Within r²SCAN on an unrelaxed geometry taken from a crystal, gaseous Cr(C13H19)2 (C13H19 has SMILES C=C(C)[CH-]C1=CCC2CC1C2(C)C) (from the crystal with space group P212121, 8 formula units per primitive cell) is found to have an energy of S = 0 above S = 1 of 110 kJ mol⁻¹ and an energy of S = 2 above S = 1 of 190 kJ mol⁻¹.